GGA-PBE gives a sheet of GeSnSe4 (on the lattice of ZrSnSe4) an ionization potential of 5.95 eV.